Computed values

r2SCAN+rVV10 gives Be1 F1 O3 P1 (space group P21) a theoretical density of 2.67 g/cm3 and an E_coh of 5.58 eV/atom.

r2SCAN meta-GGA predicts that Ca2 Ge3 Mn5 (space group I4/mmm) has a theoretical density of 5.26 g/cm3, a ΔE vs. competing phases of 71 meV per atom, an E_coh of 3.57 eV/atom and a D(E_F) of 0.38 per eV per atom.

DFT (PBE) gives Sr4V3O9 (space group Immm) a theoretical density of 5.11 g/cm3, a ΔE vs. competing phases of 27 meV per atom, an E_coh of 5.82 eV/atom and a D(E_F) of 0.30 per eV per atom.

DFT (PBE) predicts that Cs2O (cesium oxide) (space group Fd-3m) has a theoretical density of 4.25 g/cm3, a ΔE vs. competing phases of 4 meV per atom and an E_coh of 2.49 eV/atom. Experimentally, Cs2O (R-3m) has a cohesive energy of 2.5 eV per atom. Experimentally, Cs2O (hexagonal, R-3m) has a density of 4.65 g/cm³ (298 K).

r2SCAN+U predicts that Mo1 Nb1 O4 (space group I41md) has a theoretical density of 5.82 g/cm3.

r2SCAN meta-GGA predicts that Au1 Pd2 Sr1 Zn2 (space group Cmmm) has a theoretical density of 9.24 g/cm3, an E_coh of 3.34 eV/atom and a D(E_F) of 0.366 per eV per atom.

r2SCAN meta-GGA predicts that Li8 O10 Sb2 (space group P-1) has a theoretical density of 4.05 g/cm3, a ΔE vs. competing phases of 46 meV per atom and an E_coh of 4.19 eV/atom.

r2SCAN meta-GGA predicts that Bi1 K1 O2 (space group C2/c) has a theoretical density of 6.09 g/cm3, a ΔE vs. competing phases of -51 meV per atom and an E_coh of 3.70 eV/atom.